Computed values

BaPdZn2Si [I4mm], +1.5% shear strain between [110] and [001]; SevenNet-l3i5 (machine-learned potential); total energy per atom referenced to zero strain: 0.434 meV atom⁻¹; tangential stress: 0.432 GPa
SrLaSi2 [Pmc21]; PBEsol; resistivity ρ at 300 K: 102.3 μΩ cm